First-principles data

SevenNet-l3i5 (machine-learned potential) run on GaIn2LuO6 (R3) finished: second-order elastic constant C44 = 63.24 GPa, Poisson's ratio (Voigt–Reuss–Hill average) = 0.326, isotropic aggregate VP = 5.746 km/s, polycrystalline shear wave velocity = 2.921 km/s, elastic Debye temperature θD = 419.9 K